HfO2(-111) (monoclinic, hydroxylated, terminal OH 2.3/nm², bridging OH 2.3/nm²), reaction MoO2Cl2 → MoO2Cl* + Cl* at a full inhibitor layer of (dimethylamino)trimethylsilane (bound by SiMe3(NMe2) + H* → SiC3H9* + C2H7N; 3.1 per nm²), lateral cell area: 1.31 nm² | HSE06-D3(BJ)//r2SCAN+rVV10 (remark: not checked against measurements; in the adsorbed product the ligand only bridges to the surface) | ΔEr for forming the adsorbed products from the non-interacting reactants: -0.68 eV